{"formula": "ordered TiSi0.5Ge0.5", "sg": "C2/m", "xc": "DFT-LDA", "remark": "doubtful", "mean Fermi velocity [10⁵ m/s]": 3.386}
{"formula": "covellite copper monosulfide", "case": "neutral point defect V_S (4-fold site), S-rich case, periodic cell with 36 atoms", "xc": "GGA-PBE", "formation energy [eV]": 1.4}
{"formula": "GaAlAs2", "sg": "Pmc21", "case": "(010) surface, 13.8 Å film", "xc": "PBE0@PBE", "ionization potential [eV]": 5.8}
{"formula": "MnP-type palladium monogermanide", "sg": "Pnma", "case": "neutral point defect N_i, 32-atom supercell", "xc": "r²SCAN", "density of states within about 0.4 eV of the Fermi level [states/eV per atom]": 0.262}
{"formula": "In8Ga4PNSb10", "sg": "P3m1", "xc": "r²SCAN", "formation energy [eV/atom]": -0.1}
{"formula": "Te5Se", "sg": "P2", "case": "point defect Bi_Te (site 3 of 3), 1 in every 20 substituted", "xc": "PBE+D3(BJ)", "remark": "doubtful: it includes the strain energy of another functional's geometry", "substitution energy [eV]": -0.1}
{"formula": "In2Ga3AlSb2As4", "sg": "Cm", "xc": "r²SCAN", "energy of mixing from In2Ga3AlAs6 and In2Ga3AlSb6 in the Cm structure [meV/atom]": 16.16}
{"formula": "zirconium dioxide (ZrO2)", "sg": "Ccce", "case": "+2% biaxial strain in the (110) plane", "experiment": "unstrained ZrO2 (phase not stated): band gap 5.8 eV", "xc": "HSE06@PBE", "calculated widest gap near the Fermi level [eV]": 6.032, "calculated gap between filled and empty levels [eV]": 6.032}